Computed values

Sr2As2S5 (Pca21) was studied in r2SCAN+rVV10, where its rigidity modulus equals 20 GPa and its modulus of elasticity equals 50 GPa.